Computed values

harmonic transition-state theory on r2SCAN+rVV10//rev-vdW-DF2 predicts that scission of surface-bound CH2C(O)O into surface-bound CH2 and CO2 on Mo(111) (remark: the same calculation in rev-vdW-DF2 missed its lab check on barriers) has a decadic logarithm of the forward rate coefficient in s⁻¹ at 200 °C of 0.5, a decadic logarithm of the forward rate coefficient in s⁻¹ at 300 °C of 2.8, a decadic logarithm of the forward rate coefficient in s⁻¹ at 400 °C of 4.4 and a log10 k_b (s⁻¹ per site, unit coverages) at 300 °C of 4.0.
harmonic transition-state theory on optB88-vdW//rev-vdW-DF2 predicts that the reaction Ru(cymene)(chd)* → Ru(chd)* + cymene* on Ru(10-15) (chd: 1,3-cyclohexadiene, cymene: p-cymene) (remark: the same calculation in rev-vdW-DF2 missed its lab check on barriers; the barrier may be far too high, as the path may not begin at the reactant's lowest pose) has a decadic logarithm of the forward rate coefficient in s⁻¹ at 200 °C of 2.3, a decadic logarithm of the forward rate coefficient in s⁻¹ at 300 °C of 4.1, a decadic logarithm of the forward rate coefficient in s⁻¹ at 400 °C of 5.4, a log10 k_b (s⁻¹ per site, unit coverages) at 300 °C of -0.7 and a log10 of the reactive sticking probability at 300 °C of 0.0.
harmonic transition-state theory on RPBE//rev-vdW-DF2 predicts that the surface reaction HF* + O* → OH* + F* on the Rh(111) surface (remark: a lower minimum lies just before the saddle) has a lg(k_f/s⁻¹) at 200 °C, site-normalised, unit coverages of 6.8, a lg(k_f/s⁻¹) at 300 °C, site-normalised, unit coverages of 7.7 and a lg(k_f/s⁻¹) at 400 °C, site-normalised, unit coverages of 8.3.